rev-vdW-DF2 run on adlayer of dmap on Ni-terminated δ-Ni2Si(100) (axes b < a < c), 1.57 nm² cell, dmap: 1-dimethylamino-2-propoxide (remark: not checked against measurements) finished: adsorbate formation energy, averaged over the adlayer at 0.6/nm², with respect to CH4(g), H2O(g), NH3(g) and H2(g) = 2.50 eV, adsorbate formation energy, averaged over the adlayer at 1.3/nm², with respect to CH4(g), H2O(g), NH3(g) and H2(g) = 2.56 eV, adsorbate formation energy, averaged over the adlayer at 1.9/nm², with respect to CH4(g), H2O(g), NH3(g) and H2(g) = 2.67 eV, adsorbate formation energy, averaged over the adlayer at 2.5/nm², with respect to CH4(g), H2O(g), NH3(g) and H2(g) = 3.06 eV, adsorbate formation energy, averaged over the adlayer at 3.2/nm², with respect to CH4(g), H2O(g), NH3(g) and H2(g) = 3.32 eV